First-principles data

Compound & Symmetry & System & Method & Result \\
\hline
Sc2O2Se & P-3m1, No. 164 & -3% [0001] uniaxial strain, lateral dimensions fixed & SevenNet-l3i5 (machine-learned potential) & min. optical phonon freq. at Γ (imag. as negative) 131.3 cm⁻¹ \\
In6As5N & P31m, No. 157 & biaxially strained by +0.5% in the (10-10) plane & DFT (r2SCAN) & min. optical phonon freq. at Γ (imag. as negative) 46.68 cm⁻¹ \\
hcp ruthenium & P6_3/mmc, No. 194 & uniaxial strain ε = +3% along [11-20] & DFT-PBEsol & min. optical phonon freq. at Γ (imag. as negative) 195.7 cm⁻¹ \\
RaHfO3 & Pm-3m, No. 221 & - & r2SCAN+D3(BJ)-ATM & min. optical phonon freq. at Γ (imag. as negative) 114.3 cm⁻¹; orientationally averaged electronic relative permittivity εr,∞ 4.404; n∞ (orientational average) 2.099; birefringence (ne − no) 0.000 \\
InGaTe2 & I4/mcm, No. 140 & uniaxial strain ε = -1.5% along [100] & DFT (LDA) & min. optical phonon freq. at Γ (imag. as negative) -47.67 cm⁻¹ \\
LaWO4 & Cmmm, No. 65 & - & DFT-PBEsol & min. optical phonon freq. at Γ (imag. as negative) -68.42 cm⁻¹ \\
alpha-silver gallium oxide & - & +1.5% shear deformation between [11-20] and [0001] & hybrid DFT (HSE06) & min. optical phonon freq. at Γ (imag. as negative) 80.83 cm⁻¹ \\
Pb6S3SeTe2 & C2/m & +3.6% shear strain between [010] and [100] & DFT (r2SCAN) & min. optical phonon freq. at Γ (imag. as negative) -42.09 cm⁻¹ \\
Al3Y & Pm-3m, No. 221 & keeping the Mg3Y lattice & DFT (r2SCAN) & min. optical phonon freq. at Γ (imag. as negative) 45.00 cm⁻¹ \\
Ba4SeTe3 & Cmmm, No. 65 & - & DFT-PBEsol & min. optical phonon freq. at Γ (imag. as negative) 42.68 cm⁻¹ \\
Ag4Zn2Si2Se3S5 & P1, No. 1 & +4.5% [100] uniaxial strain, lateral dimensions fixed & DFT (r2SCAN) & min. optical phonon freq. at Γ (imag. as negative) 33.78 cm⁻¹; orientationally averaged electronic relative permittivity εr,∞ 6.137; n∞ (orientational average) 2.477 \\
Zr2Al & I4/mcm & +3% uniaxial strain along [100] & DFT-PBEsol & min. optical phonon freq. at Γ (imag. as negative) 74.62 cm⁻¹ \\
Sn7GeAs8Se8 & P2, No. 3 & under 1 GPa pressure & r2SCAN+D3(BJ) & min. optical phonon freq. at Γ (imag. as negative) 23.74 cm⁻¹ \\
SnGe & P-6m2, No. 187 & - & DFT (r2SCAN) & min. optical phonon freq. at Γ (imag. as negative) 29.13 cm⁻¹ \\
CsClF2 & R-3m, No. 166 & - & DFT (r2SCAN) & min. optical phonon freq. at Γ (imag. as negative) 48.00 cm⁻¹; orientationally averaged electronic relative permittivity εr,∞ 2.044; n∞ (orientational average) 1.430; birefringence (ne − no) 0.199 \\
Rb2MgI4 & I4/mmm, No. 139 & - & BLYP & min. optical phonon freq. at Γ (imag. as negative) 11.99 cm⁻¹; orientationally averaged electronic relative permittivity εr,∞ 3.115; n∞ (orientational average) 1.765; birefringence (ne − no) -0.032 \\